Crystal	Space group	Functional	Heat of formation [eV atom⁻¹]
RbS	Pbam, #55	r2SCAN+rVV10	-1.1
Ga₄B₉N₉S₄	P3m1, #156	r2SCAN+rVV10	-1.2
Ge7Te2I10	P-3m1	r2SCAN+rVV10	-0.2
Na5Ir3O12	P-6	DFT-r2SCAN	-1.2
Zr₂Cu₃Be₁₄	R32, #155	DFT-r2SCAN	-0.2
Cr3TeIBr6	P3m1	r2SCAN+rVV10	-0.9
LiPtIn₂	Fm3̄m, #225	DFT-PBE	-0.5
UOs₂Ga₂	Fddd, #70	DFT-PBE	0.1
GdIn₄Te₅	I4/m, #87	r2SCAN+rVV10	-0.6
Na₂MnI₄	Pbam, #55	r2SCAN+U+rVV10	-1.2
Ti2O2F	C2/c	r2SCAN+U	-3.0
CuFeO(OH)2F	Cc	r2SCAN+rVV10	-1.4